Calculations on a surface Al atom (bonded to 3 O, and to C of the adsorbate; 0.4 Å above the adsorbate-free surface's top heavy atom) beside intact adsorbed ZnEt2 on clean α-Al2O3(0001) (coverage 0.73 per nm²) with r²SCAN on r²SCAN+rVV10 geometries (remark: at best metastable, as a reacted form is lower) yield an Al Bader charge (ground state) of 2.46 e and a Bader charge of Al with the core hole (hole charge included) of 2.83 e.